Computed values

[rev-vdW-DF2//r2SCAN+rVV10] HfO2 (amorphous, 6.7 surface F per nm²), reaction F* + HfCl4 → Cl* + HfFCl3, slab cell with a surface area of 1.19 nm² (remark: r2SCAN+rVV10 missed its lab check on barriers; includes a rearrangement of the surface; one patch of a glass that a learned potential made; the saddle may be that of another motion; the slab has a lower form): E_a from the adsorbed state = 0.58 eV
[transition-state theory on optB88-vdW//r2SCAN+rVV10] pristine Ru(0001), reaction [C6H17N2Si]* + Ru(acac)2(CO)2 → [C6H17N2Si]Ru(acac)2(CO)* + CO (Ru(acac)2(CO)2 = bis(acetylacetonato)dicarbonylruthenium) at a full inhibitor layer of bis(dimethylamino)dimethylsilane (bound by SiMe2(NMe2)2 → SiC6H17N2* + ½ H2; 1.9 per nm²), 1.57 nm² supercell, gas pressure 10 Pa (remark: not checked against measurements; from a constrained structure, not a true saddle; with estimated vibrations): common logarithm of the forward reaction rate coefficient (per second, from the adsorbed state) at 250 °C = -7.0
[optB88-vdW//r2SCAN+rVV10] bare W(110), reaction Hf(NMe2)4 → Hf(NMe2)3* + NMe2* (Hf(NMe2)4 = tetrakis(dimethylamido)hafnium) at a full inhibitor layer of octylphosphonic acid (bound by OctPO3H2 → PC8H18O3* + ½ H2; 5.4 per nm²), less one molecule per cell,, 1.48 nm² cell (remark: not checked against measurements; a surface atom is drawn up, over an unknown barrier; from a constrained structure, not a true saddle; the inhibitors move aside, over an unknown barrier; the reference layer relaxed to a lower form): saddle-point energy relative to the isolated reactants = 9.28 eV, E_a from the adsorbed state = 10.02 eV, inhibitor-induced shift in transition-state energy (inhibited minus uninhibited surface, each at its best site) = 12.25 eV
[transition-state theory on optB88-vdW//r2SCAN+rVV10] TiN(100) (clean surface), reaction [C4H9S]* + Si2Cl6 → Cl* + [C4H9S]Si(SiCl3)Cl2 at a full inhibitor layer of butanethiol (bound by BuSH → C4H9S* + ½ H2; 5.6 per nm²), less one molecule per cell,, 1.78 nm² supercell, gas pressure 10 Pa (remark: not checked against measurements; other bonds change too; the reference layer relaxed to a lower form; with estimated vibrations): common logarithm of the net per-site reaction rate in s⁻¹ at 250 °C, competition from other reactions ignored = -16.0, common logarithm of the net per-site reaction rate in s⁻¹ at 400 °C, competition from other reactions ignored = -12.8, common logarithm of the net per-site reaction rate in s⁻¹ at 550 °C, competition from other reactions ignored = -10.6
[r2SCAN+rVV10] H-passivated Si(110) with a single H bonded to every outermost Si atom, reaction Si-H* + MoOCl4 → Si-Cl* + MoHOCl3, slab cell with a surface area of 1.25 nm² (remark: this method missed its lab check on barriers; the path was followed in a higher electronic state): saddle-point energy relative to the isolated reactants = 0.77 eV
[optB88-vdW//r2SCAN+rVV10] pristine Cu(111), dimethylbis(methylcyclopentadienyl)hafnium adsorbed on a full inhibitor layer of butanethiol (bound by BuSH → C4H9S* + ½ H2; 6.1 per nm²), less one molecule per cell,, slab cell with a surface area of 1.48 nm² (remark: not checked against measurements): adsorption energy for molecular (undissociated) adsorption, negative if favorable = -0.92 eV
[r2SCAN+rVV10] methylated amorphous SiO2 (a model of SiOCH), with 2.8 Si-CH3 and 1.4 OH per nm², carrying the product of O-H* + CoCp2 → O-Co(C5H5)* + CpH, H2 adsorbed, 1.45 nm² cell (remark: one patch of a glass that a learned potential made; the precursor's own reaction is doubtful; the slab may have a lower form): change in the cell's dipole moment on adsorption (positive if its positive end points outward) = -0.01 e Å, zero-point vibrational energy correction to E_ads = 0.17 eV, entropy of adsorption in the harmonic approximation at 250 °C and 1 bar = -130 J/(mol K)
[transition-state theory on optB88-vdW//r2SCAN+rVV10] a-Al2O3 (7.2 OH/nm²), reaction C8H11O3Si* + H2 → C8H12O3Si + H* at a full inhibitor layer of trimethoxy(phenyl)silane (bound by SiPh(OMe)3 + H* → SiC8H11O2* + CH4O; 1.8 per nm²), 1.11 nm² supercell, gas pressure 10 Pa (remark: r2SCAN+rVV10 missed its lab check on layers' densities and losses; crowded by its periodic images; one patch of a glass that a learned potential made; other bonds change too; the slab has a lower form; with estimated vibrations): log k_b (base 10, backward reaction, s⁻¹) at 250 °C = 9.9
[optB88-vdW//r2SCAN+rVV10] pristine Mo(110), reaction Ru(cymene)(chd) → Ru(chd)* + cymene* (Ru(cymene)(chd) = (1,3-cyclohexadiene)(p-cymene)ruthenium), slab cell with a surface area of 1.12 nm² (remark: not checked against measurements): energy of the adsorbed products relative to the separated reactants, with surface annealing = -3.35 eV
[transition-state theory on rev-vdW-DF2//r2SCAN+rVV10] clean (001) surface of C54-TiSi2, reaction Ru(PhEt)(Et-chd) → Ru(PhEt)* + Et-chd* (with further changes of bonds; Ru(PhEt)(Et-chd) = (1-ethyl-1,4-cyclohexadiene)(ethylbenzene)ruthenium), 1.57 nm² supercell, gas pressure 10 Pa (remark: this method missed its lab check on sticking probabilities; a higher saddle may lie on the way; crowded by its periodic images; other bonds change too; the adsorbed molecule has a nearly broken bond; the saddle may be that of another motion; the slab has a lower form): common logarithm of the forward reaction rate coefficient (per second, from the adsorbed state) at 250 °C = 7.9